Simulation summary

| formula | symmetry | case | functional | calculated band gap [eV] |
|---|---|---|---|---|
| cubic AlCuYCa | F$\bar{4}$3m | - | HSEsol | 0.0 |
| GaAl3N3P | Cm | - | HSE06 hybrid DFT | 0.6 |
| cubic Co$_4$N | Pm$\bar{3}$m | ε$_{biax}$ = +1.6% in the (001) plane | DFT (PBEsol) | 0.0 |
| Pb3CdSe2Te2 | R3m | - | r2SCAN+SOC | 0.6 |
| tetragonal Ni$_2$RuIrSi$_2$ | P4mm | - | PBEsol+DMFT | 0.0 |
| rhombohedral Cd$_3$MgSSe$_3$ | R3m | (0001) biaxial strain, ε$_∥$ = +2%, ε$_⊥$ = 0 | TASK | 2.3 |
| orthorhombic Ir$_4$LuLaB$_4$N$_2$ | Cmmm | - | DFT (PBEsol) | 0.0 |
| CaGeBr4 | C2/m | on the lattice of CaGeCl4 | HSE06 hybrid DFT | 3.1 |